First-principles data

We ran r²SCAN+rVV10 with HSE06 band edges on F-43m SiC(111)B on F-43m BP(111)A, fit 3 and found that its ΔE_v (SiC relative to BP) is -1.84 eV and its ΔE_c (SiC relative to BP) is -1.57 eV.